DFT-LDA gives TiNi2Al9 [P-1] (remark: doubtful: the cell and its end members may not have kept one structure) a ΔH_mix relative to NiAl3 (C2/m) and TiAl3 (C2/m) of 61.08 meV per atom.